KRbSn2O3 in R-3m
functional: LDA
remark: doubtful: the cell and its end members may not have kept one structure
enthalpy of mixing ΔH_mix from the R-3m end members Rb2Sn2O3 and K2Sn2O3: 2.724 meV atom⁻¹